Calculations on the (010) surface of FeIr5 (Cm) (4.1 Å film) with r²SCAN yield a specific surface energy of 2.89 J/m^2.
Calculations on the (11-20) surface of Ag2Cu7 (R-3) (9.1 Å film) with r²SCAN yield a specific surface energy of 1.40 J/m^2.
Calculations on HfCoGe2(101) (P4/nmm) (10.4 Å film) with LDA (remark: doubtful: it includes the strain energy of another functional's geometry) yield a specific surface energy of 1.94 J/m^2.
Calculations on the (100) surface of SrMgPtGa2 (Imm2) (4.4 Å film) with HSE03 (remark: doubtful: it includes the strain energy of another functional's geometry) yield a specific surface energy of 0.82 J/m^2.
With vdW-DF3-opt2, we obtain for Pd2Ni3GeSi3(010) (Amm2) (21.5 Å film) (remark: doubtful: it includes the strain energy of another functional's geometry) a specific surface energy of 1.78 J/m^2.
Calculations on AgCuAu2Sn2(010) (Cmme) (6.6 Å film) with HSE (remark: doubtful: it includes the strain energy of another functional's geometry) yield a specific surface energy of 0.64 J/m^2.
Calculations on the (100) surface of Ca2Mg5Y (I4/mmm) (8.0 Å film) with PET-OMAD-S (machine-learned potential) yield a specific surface energy of 0.64 J/m^2.
Calculations on the (110) surface of Pt2Au (I4/mmm) (7.9 Å film) with MACE-MPA-0 (machine-learned potential) yield a specific surface energy of 1.53 J/m^2.
With optB86b-vdW, we obtain for InAl2As2Sb(100) (I-4m2) (10.6 Å film) (remark: doubtful: it includes the strain energy of another functional's geometry) a specific surface energy of 0.73 J/m^2.
With MACE-MPA-0 (machine-learned potential), we obtain for the (110) surface of Hf2NbGe (P4/mmm) (4.9 Å film) a specific surface energy of 1.58 J/m^2.
With PET-OMAD-S (machine-learned potential), we obtain for Hf3ZrC2N2(11-20) (R3m) (6.5 Å film) a specific surface energy of 3.22 J/m^2.
With HSEsol+SOC, we obtain for the (10-10) surface of TaMo5 (P-3m1) (7.7 Å film) (remark: doubtful: it includes the strain energy of another functional's geometry) a specific surface energy of 3.64 J/m^2.
With optB88-vdW, we obtain for RbLaSe2(11-20) (R-3m) (8.8 Å film) (remark: doubtful: it includes the strain energy of another functional's geometry) a specific surface energy of 0.68 J/m^2.
Calculations on ordered InAs0.4Sb0.6(11-20) (R-3m) (6.1 Å film) with MACE-MPA-0 (machine-learned potential) yield a specific surface energy of 0.30 J/m^2.
Calculations on the (10-10) surface of Ni3Au2CuSn6 (P-3m1) (3.5 Å film) with LDA (remark: doubtful: it includes the strain energy of another functional's geometry) yield a specific surface energy of 1.21 J/m^2.
With GGA-PBEsol, we obtain for In3GaNAs3(010) (Cm) (8.1 Å film) a specific surface energy of 0.45 J/m^2.